{"formula": "hexagonal boron nitride containing substitutional carbon at B(0,1), B(1,2), N(0,1) and N(1,2), oxygen at N(-1,1) and beryllium at B(-1,1) under a strain of (+1%, 0%)", "xc": "ΔSCF with r²SCAN", "triplet energy ET [eV]": 2.61}